Within r2SCAN, Dy1 P2 Pd2 (I4/mmm) is found to have a shear modulus of 58 GPa and a Young's modulus of 153 GPa.
Within r2SCAN, ordered Mg<sub>0.8</sub>Zn<sub>0.2</sub>O (I4/m) is found to have a calculated band gap of 4.11 eV.
Mn<sub>3</sub>Ga<sub>2</sub>O<sub>8</sub> (C2/m) was studied in HSEsol, where its net magnetic moment equals 0.00 μB per atom.
CeIrGe (101) (Pnma) was studied in r2SCAN, where its adsorption energy of whole H2O in r2SCAN equals -0.83 eV.